Simulation summary

[HSE06+D3] CdIn2GeP4 (I-42m): formation energy = -0.21 eV/atom
[r²SCAN] Ba2Zn(PO4)2 (P2_1/c): formation energy = -2.82 eV/atom
[r²SCAN] Ti3Ga2C2 (P-3m1): formation energy = -0.77 eV/atom
[r²SCAN] Hf3N (Cmmm): formation energy = -1.02 eV/atom
[r2SCAN+U] GdFe3(BO3)4 (gadolinium ferroborate) (P3_121): formation energy = -2.49 eV/atom
[r²SCAN] W3Ga2 (P4/mbm): formation energy = 0.31 eV/atom
[r²SCAN] Sc3Tl (Pm-3m): formation energy = -0.28 eV/atom
[r²SCAN] MnAs4 (C2/m): formation energy = -0.10 eV/atom
[r2SCAN+rVV10] La4As3S (Cmmm): formation energy = -2.02 eV/atom
[r²SCAN] Rb3AuSn4 (Pmmn): formation energy = -0.39 eV/atom
[r²SCAN] LuBi3O6 (R-3): formation energy = -1.86 eV/atom
[r²SCAN] RhSi (rhodium monosilicide) (Pnma): formation energy = -0.85 eV/atom [expt.: RhSi (P213): formation enthalpy -122.17 kJ/mol, or -0.63312 eV/atom]
[r²SCAN] AsTeS2 (P1): formation energy = -0.06 eV/atom
[HSE] CuAlSnSe4 (I-4): formation energy = -0.63 eV/atom
[r2SCAN+rVV10] PbZrO4 (P2/c): formation energy = -2.38 eV/atom
[HSE] La2MgNiO6 (R-3): formation energy = -2.63 eV/atom